| Crystal | Space group | Case | Functional | Remark | Result |
|---|---|---|---|---|---|
| Ba1 O6 Ti1 U1 | P21/c | (100) slab, Ba-terminated, with O beneath, from the bulk band edges | DFT (r2SCAN) | - | ionization energy 3.97 eV |
| monoclinic HfO2 | P21/c | interstitial K | r2SCAN with HSE06 band edges | further charges may be stable | emission width at 300 K (hole capture at charge 0) 0.52 eV |
| PtSe2 (platinum diselenide) | R-3m | - | r2SCAN+rVV10 | - | layer ionisation energy 5.96 eV; layer electron affinity 4.39 eV; layer thickness between outermost nuclei 2.65 Å; layer strain when freed -0.6 %; layer spacing in the crystal 5.54 Å; shortest contact between layers 3.47 Å |
| alpha-arsenic triselenide | - | As-on-Se antisite defect (AsSe), site 4e at 0.13 0.62 0.6 | r2SCAN+rVV10 with HSE06 band edges | further charges may be stable | transition level above valence band (+1/0) 0.75 eV; transition level below conduction band (+1/0) 1.25 eV; transition level above valence band (0/-1) 0.96 eV; transition level below conduction band (0/-1) 1.04 eV |